DFT results

crystal; symmetry; system; method; remark; surface energy γ [J/m^2]; expt.
MnCoGe(11-20) surface; P63/mmc; 6.0 Å film; PBEsol; -; 2.0; -
Cu(110) surface; -; 6.3 Å film; PBEsol+D3(BJ); doubtful: it includes the strain energy of another functional's geometry; 2.8; Cu (Fm-3m): mean surface energy = 1.65 J/m² (solid-vapor)
TiO2(B); C2/m; (100) face, 17.5 Å film; PBEsol; doubtful: a label or description may not fit the structure that was computed; 1.6; TiO2 (rutile, P42/mnm): mean surface energy = 2.2 J/m² (anhydrous surface)
Ni2GeSi(001) surface; P21/m; 11.5 Å film; LDA; doubtful: it includes the strain energy of another functional's geometry; 1.9; -
Zn4SSe2Te; P3m1; (11-20) surface, 6.1 Å film; r2SCAN+rVV10; doubtful: it includes the strain energy of another functional's geometry; 0.4; -
zinc-blende GaN; F-43m; (110) surface, 11.2 Å film; Tersoff (force field); -; 2.0; -
MnP-type WP(100) surface; Pnma; 8.5 Å film; PBE; -; 2.2; -
L12 Ni3Fe(111) surface; -; 8.1 Å film; PET-OMat-S (machine-learned potential); -; 2.1; -